[r²SCAN] amorphous InGaZnO4 of low density (5.53 g/cm³), O atom (bonded to 2 In and 1 Ga; 3.16 Å from the defect) at an O vacancy holding one H (charge +1; as H on metal; the missing O was bonded to 2 In and 1 Ga; nearest metals In at 2.0 Å, In at 2.2 Å, Ga at 2.9 Å, Ga at 3.1 Å and Zn at 3.2 Å) (remark: such values missed their lab check; a learned potential made the glass): nuclear quadrupole coupling constant C_Q of ¹⁷O = 5.66 MHz, EFG asymmetry parameter η = 0.29